Calculated properties

When ZrTiGe2Si2 (F222) is calculated with AM05 (remark: doubtful: it includes the strain energy of another functional's geometry), the TiGeSi–ZrGeSi mixing energy (F222 endmembers as reference) is 28.53 meV per atom.